Within r²SCAN with HSE06's shift, glassy Ga0.2Ge0.2Sb0.3S0.3 (remark: a learned potential made the glass) is found to have a n at 1550 nm of 4.291.
amorphous Ge50Si11Sb9S30 was studied in r²SCAN with HSE06's shift (remark: a learned potential made the glass), where its n at 1550 nm equals 3.917.
glassy Te40Sb39Ge21 was studied in r²SCAN with HSE06's shift (remark: a learned potential made the glass), where its n at 1550 nm equals 5.430.
Within r²SCAN with HSE06's shift, glassy Te41Ge25Sb20Se14 (remark: a learned potential made the glass) is found to have a n at 1550 nm of 4.538.
Within r²SCAN with HSE06's shift, glassy Te45Se35Si15Ge5 (remark: a learned potential made the glass) is found to have a n at 1550 nm of 3.109.
Within r²SCAN with HSE06's shift, glassy S50Te34Ge16 (remark: a learned potential made the glass) is found to have a n at 1550 nm of 2.978.
Within r²SCAN with HSE06's shift, glassy Se95Ge5 (remark: a learned potential made the glass) is found to have a n at 1550 nm of 2.599.
Within r²SCAN with HSE06's shift, glassy S50Sb31Se12Ge7 (remark: a learned potential made the glass) is found to have a n at 1550 nm of 2.633.